{"compound": "a-InGaO (In:Ga = 1:5)", "system": "In atom (neighbours O at 2.05, 2.14, 2.14, 2.15, 2.44 and 2.54 Å; nearest metal Ga at 2.94 Å; 4.66 Å from the defect) at an O vacancy (charge +1; the missing O was bonded to 3 Ga; nearest metals Ga at 1.8 Å, Ga at 2.2 Å, Ga at 2.2 Å, Ga at 2.7 Å and Ga at 3.4 Å)", "method": "HSE06 on r2SCAN geometries", "remark": "not checked against measurements; a learned potential made the glass; this method's Ga and In couplings were 30 to 70% too small in two measured radicals; the isotropic part lacks core polarization; this form is never the stable one in HSE06", "¹¹⁵In isotropic hyperfine coupling constant [MHz]": 125, "weakest principal hyperfine coupling to the indium-115 nucleus [MHz]": 120, "middle eigenvalue of the In-115 hyperfine matrix (ordered by magnitude) [MHz]": 121, "largest-magnitude eigenvalue of the In-115 hyperfine matrix [MHz]": 134}
{"compound": "isolated neutral He–Nb atom pair", "system": "lowest electronic state found, relative to the separated-atom limit", "method": "scalar-relativistic r2SCAN", "remark": "not checked against measurements", "pair interaction energy at an interatomic distance of 0.07 Å [eV]": 9747.0, "pair interaction energy at an interatomic distance of 0.1 Å [eV]": 5696.4, "pair interaction energy at an interatomic distance of 0.125 Å [eV]": 3946.6, "pair interaction energy at an interatomic distance of 0.15 Å [eV]": 2859.8, "pair interaction energy at an interatomic distance of 0.2 Å [eV]": 1662.2, "pair interaction energy at an interatomic distance of 0.25 Å [eV]": 1074.4}